Computed values

Q: What does HSEsol give for the (100) face of MnNi4Ge (C2/m, monoclinic) (7.5 Å thin film)?
A: The density of states N(E) averaged over approximately E_F ± 0.2 eV is 0.213 states/eV per atom, the DOS spin polarization near E_F is -16.16 % and the maximum local spin moment is 3.896 μ_B.